Simulation summary

## Mo3Ti3B4 (Amm2, #38)
DFT-r2SCAN results
nearest neighbours (B–B): 1.82 Å
nearest neighbours (Mo–B): 2.35 Å
nearest neighbours (Ti–B): 2.35 Å

## BiIrS2 (R-3m)
DFT-r2SCAN results
nearest neighbours (Ir–S): 2.37 Å
nearest neighbours (Bi–S): 2.85 Å